Simulation summary

DFT-PBEsol predicts that the (11-20) surface of O3-type NaCrS2 in R-3m (8.8 Å film) has a net moment of 0.8 μB/atom.
DFT-PBE predicts that a $\mathrm{V_{Sn}}^{×}$ center in zeta′-Au$_5$Sn (Sn-rich limit, 24-atom supercell) (remark: doubtful) has a defect formation energy of 1.0 eV.
DFT-PBE predicts that a $\mathrm{V_{C}}^{×}$ center in LaCo$_2$C$_2$ in I4/mmm, no. 139 (25-atom supercell) has a density of states within about 0.4 eV of the Fermi level of 0.463 states/eV per atom.
DFT-PBE gives a $\mathrm{Zn_{Ga}}$ center in GaN (gallium(III) nitride) (Zn doping level: 25%) a calculated widest gap near the Fermi level of 1.177 eV and a calculated gap between filled and empty levels of 0.000 eV. In the lab, undoped GaN (P63mc) shows a band gap of 3.42 eV (direct).
DFT-PBEsol gives a vanadium atom occupying a tantalum lattice site in ZrTiTaN$_3$ in P3m1, no. 156 (1 out of 4) a lattice constant a of 3.079 Å, a lattice constant c of 7.569 Å, a mean distance from the doped site to its 6 nearest neighbours of 2.146 Å and a change in volume per atom of -1.344 %.
rVV10 predicts that a neutral Te vacancy (site 3 of 4) in WMo3Te8 in Imm2 (24-atom cell) has a mean outward shift of the defect site's first shell of neighbours of -0.084 Å and a largest shift of a host atom of 0.100 Å.
DFT-PBEsol predicts that a $\mathrm{V_{C}}^{×}$ center in BaC$_2$N$_2$S$_2$ in C2/c, no. 15 (28-atom supercell, referenced to the pure elements) has a defect formation energy of 1.8 eV.
DFT-PBE gives In4As2NSb in Pm a calculated band gap of 0.0 eV.
PET-OMAD-S (machine-learned potential) predicts that the (11-20) surface of InGaAlP3 in P3m1 (6.0 Å film) has a surface energy of 0.9 J/m2.
SevenNet-l3i5 (machine-learned potential) gives Zr2SO3 in Pmn21 a shear modulus (Hill average) of 49.39 GPa, a Young's modulus (Hill average) of 134.4 GPa, a highest zone-centre vibration of the computed cell of 597.8 cm⁻¹, a Poisson's ratio (Hill average) of 0.360, a longitudinal speed of sound in a polycrystal of 6.199 km/s and a transverse speed of sound in a polycrystal of 2.896 km/s.
DFT-PBEsol predicts that CuPt-ordered In$_{0.5}$Ga$_{0.5}$Sb(11$\bar{2}$0) in R3m, no. 160 (d$_{slab}$ = 9.1 Å) has a calculated smallest direct gap of 0.755 eV. In the lab, bulk In0.5Ga0.5Sb (alloy, F-43m) shows a band gap of 0.43 eV.
PET-OMAD-S (machine-learned potential) gives a $\mathrm{Pt_{Ru}}$ center in RuCuGa$_4$ in Pmmm, no. 47 (1 out of 4) a substitution energy of -0.9 eV.
DFT-PBEsol gives Ga$_2$InP$_2$As(010) in Imm2, no. 44 (d$_{slab}$ = 18.0 Å) a surface energy of 0.8 J/m2.
DFT-PBE gives a sheet of TaTe2 in P63/mmc (2 layers) a density of states within about 0.2 eV of the Fermi level of 0.889 states/eV per atom.
optB88-vdW predicts that ordered W$_{0.5}$Mo$_{0.5}$Si$_2$(100) in C2/m, no. 12 (d$_{slab}$ = 7.9 Å) (remark: doubtful: it includes the strain energy of another functional's geometry) has a surface energy of 2.4 J/m2.
DFT-PBEsol predicts that WSiC$_2$(11$\bar{2}$0) in P6$_3$mc, no. 186 (d$_{slab}$ = 7.7 Å) has a work function of 4.7 eV.
DFT (LDA) predicts that a $\mathrm{Cd_{Al}}$ center in SrAlSi in P$\bar{6}$m2, no. 187 (1 out of 8) (remark: doubtful: it includes the strain energy of another functional's geometry) has a substitution energy of 0.1 eV.
DFT (r2SCAN) predicts that a $\mathrm{Sb_{Pb}}$ center in Ba$_2$PbHfO$_6$ in Fm$\bar{3}$m, no. 225 (1 out of 4) has a lattice constant a of 8.445 Å, a mean distance from the doped site to its 6 nearest neighbours of 2.029 Å and a change in volume per atom of -0.047 %.
WC gives wurtzite aluminium phosphide(11$\bar{2}$0) (d$_{slab}$ = 7.7 Å) an ionization energy of 5.9 eV.
DFT-PBEsol gives a neutral Si-on-Co antisite in CoNiSi4 in R-3m (24-atom cell) a density of states within about 0.4 eV of the Fermi level of 0.259 states/eV per atom.
DFT-PBEsol gives PtPdTe4 in C2/m a volume of 24 Å³/atom.
DFT (r2SCAN) predicts that CrAu$_3$(111) in Pm$\bar{3}$m, no. 221 (d$_{slab}$ = 4.7 Å) has a spin polarisation near the Fermi level of 43.42 % and a largest spin moment on one atom of 4.052 μB.
DFT (LDA) predicts that a (100) surface slab of Al$_2$Cu (thickness ~13 Å, Ru replacing the outermost Cu atoms) has a largest spin moment on one atom of 0.000 μB.
DFT-PBEsol predicts that BaPCl in Cc (remark: doubtful) has a mean electronic relative permittivity of 7.258 and a long-wavelength refractive index (mean over directions) of 2.694.